PBEsol ΔSCF on r2SCAN geometries predicts that a pair made of a S-for-As substitution and a Sn-for-Ga substitution (S_As–Sn_Ga) in GaAs (charge 0, atom: As with 3 Ga at 2.42 to 2.44 Å and 1 Sn at 2.68 Å, 2.7 Å from the defect) (remark: such values missed their lab check; one k-point can split like atoms by about 0.3 eV) has a binding-energy shift of the As 3d photoemission peak from its position in the defect-free material of -0.19 eV. r2SCAN ΔSCF predicts that Te on As's site in CuAu-I ordered InGaAs2 (P-4m2) (In and Ga in alternate (001) planes (the real alloy is mostly random), charge +1, atom: As with 2 Ga at 2.48 Å and 2 In at 2.61 to 2.64 Å, 4.2 Å from the defect) (remark: such values missed their lab check; one k-point can split like atoms by about 0.3 eV) has a binding-energy shift of the As 3d photoemission peak from its position in the defect-free material of 0.26 eV, an initial-state contribution to the As 3d core-level shift relative to the perfect crystal of 0.26 eV and a final-state contribution to the As 3d core-level shift relative to the perfect crystal of 0.00 eV. HSE06 ΔSCF predicts that an As atom (bonded to 2 Ga at 2.42 to 2.54 Å, 1 Al at 2.51 Å and 1 In at 2.62 Å; 1.5 Å from the defect's centre; 0.7 Å into the In0.5Ga0.5As from the interface) at an As dangling bond (backed by two Ga and one In) with added F (charge -2; 0.7 Å into the amorphous Al2O3 from the interface) in a stack of Al2O3 on In0.5Ga0.5As(110) (remark: atoms' shifts narrowly missed their lab check; one small model of the interface; the alloy is an ordered stand-in; the passivant doesn't stay bonded at the defect; the defect has rebonded away from its first site) has an As 3d binding energy shift referenced to the average in the interior of defect-free In₀.₅Ga₀.₅As of -0.58 eV. PBEsol ΔSCF on r2SCAN geometries predicts that Al on Si's site next to As on Si's site in 4H-SiC (P63mc) (4H polytype, charge 0, on the Si site with 4 C at 1.89 to 1.90 Å and the Si site with 4 C at 1.88 to 1.89 Å, atom: As with 4 C at 1.89 to 1.93 Å, part of the defect) (remark: such values missed their lab check) has a ΔE_B(As 3d) relative to As_Si (q = +1) of -0.47 eV.